First-principles data

Within r2SCAN+rVV10 on rescaled rev-vdW-DF2 geometries, subsurface interstitial F under the Si-terminated CoSi2(111) surface (2.0 F atoms/nm², most stable site up to 2.58 Å deep) (remark: the same calculation in rev-vdW-DF2 missed its lab check on pure metals; the thin clean slab is slightly more stable with its upper planes slid) is found to have a formation energy of absorbed fluorine from HF(g) with ½ H2(g) as byproduct (negative means exothermic) of 2.50 eV and a relative energy (on-surface fluorine taken as zero) of 3.76 eV.